compound & symmetry & method & result \\
\hline
Lu2In3P5 & Pm & r2SCAN+rVV10 & D_calc 5.97 g cm⁻³; decomposition energy (negative if stable) 66 meV per atom; cohesion energy 4.36 eV atom⁻¹; Fermi-level density of states 0.07 per eV per atom \\
Sb2PoTe2 & R-3m & r2SCAN+rVV10 & ΔHf -0.08 eV atom⁻¹ \\
LiBa2Sr2AlMo2O12 & I4_1/amd & r2SCAN meta-GGA & D_calc 5.82 g cm⁻³; decomposition energy (negative if stable) 11 meV per atom; cohesion energy 5.75 eV atom⁻¹ \\
Ni2MnGeO6 & R-3 & r2SCAN+U & magnetic moment 0.10 μB/atom \\